First-principles data

OSSe₂Si₂ (C2); RPA@r²SCAN; energy of mixing from Si2S3O and Si2Se3O in the C2 structure 0.134 meV/atom